Calculated properties

TaMoCo5Pt (space group P4/mmm), on the lattice of TaMoCo5Ni by MGGAC → magnetization M 0.26 Bohr magnetons per atom
Ag2Sb2MnS6 (space group C2/m) by LDA+SOC → magnetization M 0.35 Bohr magnetons per atom
Mn3Fe3Co2Ni4 (space group No. 10), on the lattice of Mn3Fe3Pt2Ni4 by DFT (PBEsol) → magnetization M 2.02 Bohr magnetons per atom
PdPt6Ni5 (space group No. 71) by DFT (PBEsol) → magnetization M 0.48 Bohr magnetons per atom
PtCoNi2Al4 (space group No. 38) by DFT (r2SCAN) → magnetization M 0.18 Bohr magnetons per atom
Mn3Si (space group No. 223), spins ferromagnetic by MS-B86bl → magnetization M 0.54 Bohr magnetons per atom
C4H12Br4CuN2 (space group No. 15) by r2SCAN+D4 → magnetization M 0.04 Bohr magnetons per atom
CuFeCl3Br (space group No. 1) by DFT (PBEsol) → magnetization M 0.00 Bohr magnetons per atom
La6GdSe8 (space group Fm-3m) by DFT (r2SCAN) → magnetization M 0.48 Bohr magnetons per atom
Gd2TcGa (space group P63cm) by PBE+U → magnetization M 3.63 Bohr magnetons per atom
WHf2VO8 (space group No. 10), on the lattice of WTi2VO8 by DFT (PBEsol) → magnetization M 0.14 Bohr magnetons per atom
ScCr5 (space group No. 12), on the lattice of ScMo5 by DFT (PBEsol) (remark: doubtful) → magnetization M 0.31 Bohr magnetons per atom
Na2AlNiO4 (space group No. 10) by PBEsol+SOC (remark: not the ground state) → magnetization M 0.00 Bohr magnetons per atom
Mo3Co2Cu3 (space group No. 155), on the lattice of Mo3Rh2Cu3 by MS1 → magnetization M 0.32 Bohr magnetons per atom
Ti3Cu4 (space group No. 139), +2.4% biaxial strain in the (001) plane by LDA (VWN) (remark: doubtful: the smearing may have much effect on the result) → magnetization M 0.00 Bohr magnetons per atom
ZrMnPt2 (space group No. 47) by DFT (LDA) (remark: not the ground state) → magnetization M 0.00 Bohr magnetons per atom
In2MnSn2S6 (space group No. 12) by hybrid DFT (HSE06) → magnetization M 0.45 Bohr magnetons per atom
L12 Fe3Ge by DFT (r2SCAN) → magnetization M 1.97 Bohr magnetons per atom; vs measured: saturation moment per atom 1.65 μB (cubic L1_2 (ε1), 0 K)
1T-VSe2, at 0.5 GPa by rVV10 → magnetization M 0.25 Bohr magnetons per atom
Fe2Te3 (space group R-3) by hybrid DFT (HSE06) → magnetization M 0.70 Bohr magnetons per atom
Al2Fe3Ge (space group No. 166) by DFT (PBEsol) (remark: not the ground state) → magnetization M 0.75 Bohr magnetons per atom
Eu3SnZnTe5 (space group No. 160), -1.5% biaxial strain in the (0001) plane by hybrid DFT (HSE06) → magnetization M 2.10 Bohr magnetons per atom
MnFe8Pt2Pd (space group Amm2), +4.5% shear strain between [001] and [010] by r2SCAN+rVV10 (remark: not the ground state) → magnetization M 2.39 Bohr magnetons per atom
Pt2CoAl4 (space group No. 123) by DFT (LDA) → magnetization M 0.09 Bohr magnetons per atom